gas-phase dipolar dissociation e⁻ + C2N2 → CN⁺ + CN⁻ + e⁻, parent molecule: cyanogen; r2SCAN-D4//ωB97X-D3(BJ) (remark: not checked against measurements); 0 K thermochemical limit for the reaction: 16.08 eV
B1-phase GaN with Mg occupying 4.17% and Ti occupying 4.17% of cation sites, stress-free, one quasi-random Ga44Mg2Ti2N48 cell; r2SCAN+rVV10 (remark: not checked against measurements); cell length a: 4.217 Å
a 4-atom Al cluster on bare tetragonal W2N(001), of the β-Mo2N type, unreacted with the surface; PBEsol (remark: the same calculation in r2SCAN+rVV10 missed its lab check; the surface is metastable, as it has a lower form); energy of the heaped or upright form less the flat-lying form: 1.58 eV
reaction SiH3N(C(CH3)(NCH3))(CH3)* → Me-amd* + SiH3* on Sc/Si-terminated ScSi(010) (axes c < a < b), Me-amd: N,N'-dimethylacetamidinate; harmonic transition-state theory on r2SCAN+rVV10//rev-vdW-DF2 (remark: the same calculation in rev-vdW-DF2 missed its lab check on barriers; it probably has a faster way to split); lg(k_fwd/s⁻¹) at 200 °C: 11.8; lg(k_fwd/s⁻¹) at 300 °C: 12.1; lg(k_fwd/s⁻¹) at 400 °C: 12.4; reactive sticking coefficient at 300 °C (log10): 0.0
silanol-terminated SiO2(101) in the α-cristobalite structure, αOH = 4.9 OH/nm² (single silanols only), reaction O-SiMe2(NMe2)* + N2O → O-SiMe(NMe2)(OMe)* + N2 (oxidant's insertion; following O-H* + SiMe2(NMe2)2 → O-SiMe2(NMe2)* + HNMe2; the grafted Si is bonded to one O of the surface), 1.63 nm² cell; ωB97M-V//r2SCAN+rVV10 with a CCSD(T) cluster correction (remark: not checked against measurements); activation energy from the adsorbed state: 2.76 eV; ΔE‡ measured from the infinitely separated reactants: 2.47 eV; backward barrier from the adsorbed products: 6.19 eV; effective energy barrier including the desorption step (largest climb from any state to any later state): 2.76 eV
AlRu [Pm-3m, cubic], crystal surface cut parallel to the (3 2 -1) plane, unreconstructed, vicinal to (110); r2SCAN+rVV10 on rescaled PBEsol geometries (remark: not checked against measurements; run without spin, though a magnetic state lies lower); E_vac − EF: 4.72 eV
isolated system of one neutral yttrium atom and one neutral indium atom, lowest electronic state found, relative to the separate atoms; scalar-relativistic PBE0 (remark: not checked against measurements); interaction energy ΔE_int at 0.3 Å: 11217.3 eV; interaction energy ΔE_int at 0.35 Å: 7698.7 eV; interaction energy ΔE_int at 0.4 Å: 5348.9 eV; interaction energy ΔE_int at 0.45 Å: 3786.6 eV; interaction energy ΔE_int at 0.5 Å: 2773.2 eV; interaction energy ΔE_int at 0.6 Å: 1597.4 eV
reaction of Ni(tmeda)Cl2* with Al(CH3)2Cl* to form Ni(tmeda)Cl* and Al(CH3)2Cl2* on Al/Ni-terminated NiAl(110), tmeda: tetramethylethylenediamine; harmonic transition-state theory on RPBE//rev-vdW-DF2 (remark: the path may rise further; only an estimate, as no saddle converged; further bonds break past the saddle); log10 of the forward rate coefficient in s⁻¹ per surface site at 200 °C, for unit coverages of the reactants: 2.0; log10 of the forward rate coefficient in s⁻¹ per surface site at 300 °C, for unit coverages of the reactants: 3.6; log10 of the forward rate coefficient in s⁻¹ per surface site at 400 °C, for unit coverages of the reactants: 4.7; base-10 logarithm of the per-site reverse rate constant in s⁻¹ at 300 °C and unit coverages: -3.3
Mo(CO)6 on an unpassivated Si(100) wafer surface, p(2×2) with buckled dimers, coverage 0.85 per nm², intact; RPA+rSE@PBEsol//r2SCAN+rVV10 (remark: not checked against measurements; at best metastable, as a reacted form is lower in r2SCAN+rVV10); electronic adsorption energy ΔE_ads, exothermic negative: -0.81 eV
PhSH adsorbed on bare θ-TaN(0001), ending in Ta, coverage 1.12 per nm², intact; r2SCAN+rVV10 (remark: the surface is metastable, as it has a lower form; at best metastable, as a reacted form is lower in r2SCAN+rVV10); surface deformation energy: 0.26 eV; adsorbate deformation energy: 4.77 eV; interaction energy (E_int) of the distorted fragments, adsorbate and surface: -10.10 eV; nonlocal correlation contribution to the adsorption energy (dispersion): -0.89 eV
Si3Ge (P-4m2) doped with indium to 2.5×10²⁰ cm⁻³ (0.694% of the silicon sites), ordered alloy, periodic array of neutral dopants, site beside 2 Si and 2 Ge, at the undoped r2SCAN lattice, site symmetry mm2; r2SCAN (remark: not checked against measurements; another form is close in energy, and other methods may prefer it); spin-orbit correction to the Fermi level's depth below the valence band maximum of the undoped host with rigid bands at the same hole density: 0.035 eV
zinc-blende Ge0.5Si0.5 [F-43m, cubic], Nb-for-Si substitution (NbSi); HSE06; 0–0 transition energy for electron capture starting from charge state 0: 0.60 eV
amorphous TiO2 with 4.1 OH per 100 Å² of surface, dichlorobis(cyclopentadienyl)hafnium adsorbed, 1.46 nm² cell; transition-state theory on rev-vdW-DF2//r2SCAN+rVV10 (remark: not checked against measurements; one patch of a glass that a learned potential made); Arrhenius parameter Ea of molecular desorption at 250 °C: 1.05 eV; base-10 logarithm of the rate constant for desorption of the intact molecule in s⁻¹ at 150 °C: 6.4; base-10 logarithm of the rate constant for desorption of the intact molecule in s⁻¹ at 250 °C: 8.8; base-10 logarithm of the rate constant for desorption of the intact molecule in s⁻¹ at 350 °C: 10.4; base-10 logarithm of the rate constant for desorption of the intact molecule in s⁻¹ at 450 °C: 11.6
amorphous In-Ga-Zn oxide (In:Ga:Zn = 5:1:6), O atom (bonded to 1 In and 3 Zn; 3.11 Å from the defect) at an O vacancy (charge 0; the missing O was bonded to 2 In and 2 Zn; nearest metals Zn at 2.1 Å, In at 2.3 Å, Zn at 2.3 Å, In at 2.5 Å and Zn at 2.9 Å); LAK on r2SCAN geometries (remark: such values missed their lab check; a learned potential made the glass; it may ionize in a larger cell); C_Q(¹⁷O): 1.81 MHz
P-doped Σ5 (210)[001] symmetric tilt grain boundary of bcc Mo, one solute atom per 0.89 nm²; PBEsol (remark: only its sign in r2SCAN was checked against measurements); change in ideal work of separation per segregant atom, Rice-Wang thermodynamic model, segregant remaining at its as-fractured site (negative if embrittling): -0.49 eV
a-GaZnO (Ga:Zn = 1:5), Zn atom (neighbours O at 1.94, 1.97, 2.01 and 2.08 Å; nearest metal Zn at 2.86 Å; 4.21 Å from the defect) at interstitial H (charge 0; as H on metal; nearest metals Zn at 1.7 Å, Zn at 1.8 Å, Zn at 3.0 Å, Zn at 3.2 Å and Zn at 3.3 Å); r2SCAN (remark: a learned potential made the glass; this form is never the stable one in HSE06); Ns↑ − Ns↓ in the atom's PAW sphere: -0.002 electrons; p contribution to the atom's net spin in its projector augmented-wave (PAW) sphere: 0.000 electrons; d component of the site-projected spin magnetisation (PAW sphere): 0.006 electrons